DFT results

When FeCaGe (P4/nmm, tetragonal) is calculated with r²SCAN, the density of electronic states at εF is 0.017 per eV per atom.
We ran r²SCAN on AgPt₈Ca₃ (R3m, rhombohedral) and found that its density of electronic states at εF is 0.58 per eV per atom.